formula  case  functional  remark  result
hydroxylated monoclinic HfO2(001), with 7.6 bridging OH per nm², then modified (OH replaced by Br: 0.9 per nm²)  recoil ejection of HfBr from the surface, kick along the outward normal to the group HfBr as a whole, which has 6 Hf-O bonds to the surface and whose Hf lies 2.44 Å below the highest atom, 1.06 nm² cell at 0 K  r2SCAN molecular dynamics  not checked against measurements; may be off, as the trajectory didn't conserve energy well; it passes close to another atom; the threshold for a recoil of one of its atoms alone could be quite different  recoil ejection threshold for Hf leaving as HfBr(OH)₃ 16.6 eV
reconstructed NH₂,NH-terminated amorphous Si₃N₄ after addition of HCl at 0.9 per nm²  recoil ejection of SiCl from the surface, entire SiCl fragment knocked perpendicularly away from the surface, initially held by 3 Si–N bonds with its Si atom 2.31 Å lower than the highest atom, lateral cell area 1.16 nm², 0 K  r2SCAN molecular dynamics  not checked against measurements; a weaker kick already tears the group apart; a learned potential made the glass; the threshold for a recoil of one of its atoms alone could be quite different  threshold recoil energy (at which the Si leaves as Si) 31.1 eV